Computed values

Task: estimate the r2SCAN+U result for FeMg$_2$O$_6$Sb (P2$_1$/m).
Answer: magnitude of m$_s$(Fe) with SOC 4.01 μ_B

Q: What does r2SCAN give for Eu2AmTaO6 (P21/c)?
A: The magnitude of m$_s$(Eu) with SOC is 6.54 μ_B, the magnitude of m$_s$(Am) with SOC is 5.43 μ_B and the total spin magnetic moment with spin-orbit coupling is 19.78 μB per formula unit.

Q: What does r2SCAN give for CoHfPtRh (Pmmm)?
A: The magnitude of m$_s$(Co) with SOC is 1.78 μ_B, the magnitude of m$_s$(Rh) with SOC is 0.28 μ_B and the total spin magnetic moment with spin-orbit coupling is 1.72 μB per formula unit.

Task: estimate the r2SCAN+U result for Am$_2$CeO$_6$Ta (P2$_1$/c).
Answer: magnitude of m$_s$(Ce) with SOC 0.93 μ_B and magnitude of m$_s$(Am) with SOC 5.86 μ_B